First-principles data

With r²SCAN, we obtain for Cu2SiS3 (space group Fdd2) an average vibrational frequency of the copper atoms of 117 cm⁻¹, an average vibrational frequency of the silicon atoms of 363 cm⁻¹ and an average vibrational frequency of the sulfur atoms of 285 cm⁻¹. With r²SCAN, we obtain for NaCdVO4 (space group Cmcm) an average vibrational frequency of the sodium atoms of 174 cm⁻¹, an average vibrational frequency of the cadmium atoms of 124 cm⁻¹, an average vibrational frequency of the vanadium atoms of 421 cm⁻¹ and an average vibrational frequency of the oxygen atoms of 415 cm⁻¹. Calculations on cubic SrIrP (space group #198) with r²SCAN yield an average vibrational frequency of the strontium atoms of 117 cm⁻¹, an average vibrational frequency of the iridium atoms of 118 cm⁻¹ and an average vibrational frequency of the phosphorus atoms of 324 cm⁻¹. With r2SCAN+rVV10, we obtain for tetragonal Hg3CdS4 (space group #121) an average vibrational frequency of the mercury atoms of 55 cm⁻¹, an average vibrational frequency of the cadmium atoms of 97 cm⁻¹ and an average vibrational frequency of the sulfur atoms of 242 cm⁻¹. With r2SCAN+rVV10, we obtain for Mg4ZnSe5 (space group R3m) an average vibrational frequency of the magnesium atoms of 256 cm⁻¹, an average vibrational frequency of the zinc atoms of 135 cm⁻¹ and an average vibrational frequency of the selenium atoms of 140 cm⁻¹. Calculations on cubic Li4Be3(AsO4)3Cl (space group #218) with r²SCAN yield an average vibrational frequency of the lithium atoms of 377 cm⁻¹, an average vibrational frequency of the beryllium atoms of 673 cm⁻¹, an average vibrational frequency of the arsenic atoms of 339 cm⁻¹, an average vibrational frequency of the oxygen atoms of 506 cm⁻¹ and an average vibrational frequency of the chlorine atoms of 132 cm⁻¹. With r²SCAN, we obtain for PbPdO2 (space group Imma) a DOS-weighted average phonon frequency ωav of 284 cm⁻¹, a Debye temperature from the first moment of the phonon density of states of 544 K, a largest gap in the vibrational density of states (VDOS) of 0 cm⁻¹, a zero-point vibrational energy of 52.8 meV per atom and a constant-volume specific heat (Cv, 298 K) of 0.238 J g⁻¹ K⁻¹. Calculations on cubic In3GaO6 (space group #206) with r²SCAN yield an average vibrational frequency of the indium atoms of 180 cm⁻¹, an average vibrational frequency of the gallium atoms of 208 cm⁻¹ and an average vibrational frequency of the oxygen atoms of 438 cm⁻¹. With r²SCAN, we obtain for Mn2GaGe (space group I4mm) an average vibrational frequency of the manganese atoms of 181 cm⁻¹, an average vibrational frequency of the gallium atoms of 146 cm⁻¹ and an average vibrational frequency of the germanium atoms of 151 cm⁻¹. With r²SCAN, we obtain for tetragonal HfGeSe (space group #129) a DOS-weighted average phonon frequency ωav of 158 cm⁻¹, a Debye temperature from the first moment of the phonon density of states of 304 K, a largest gap in the vibrational density of states (VDOS) of 0 cm⁻¹, a zero-point vibrational energy of 29.4 meV per atom and a constant-volume specific heat (Cv, 298 K) of 0.215 J g⁻¹ K⁻¹. With r²SCAN, we obtain for cubic Er3Cu3Sb4 (space group #220) an average vibrational frequency of the erbium atoms of 89 cm⁻¹, an average vibrational frequency of the copper atoms of 159 cm⁻¹ and an average vibrational frequency of the antimony atoms of 127 cm⁻¹. With r²SCAN, we obtain for hexagonal TiGe2 (space group #180) an average vibrational frequency of the titanium atoms of 231 cm⁻¹ and an average vibrational frequency of the germanium atoms of 156 cm⁻¹.